Computed values

The (021) surface of CdPt3O6 (No. 65) was studied in r2SCAN (remark: on (021), with the saddle 1.11 eV below the gas), where its dissociative adsorption barrier of gas-phase H2O with the functional used in this calculation equals 0.00 eV.